* GaAl3As4 (Pm), +1.5% shear strain between [001] and [100]: MACE-MPA-0+D3(BJ) (machine-learned potential) E_strain 0.435 meV/atom, shearing stress 0.406 GPa